Simulation summary

When the (001) surface of SrTa2V2O11 [Cm] (ending in half a plane of SrO2 over V, from the bulk band edges) is calculated with HSE06, the electron affinity (EA) is 2.5 eV. We ran r²SCAN on a (101)-oriented Rb7Au5O2 surface [Immm] (terminated by half a layer of Rb over Au, from the bulk band edges) and found that its electron affinity (EA) is 1.6 eV.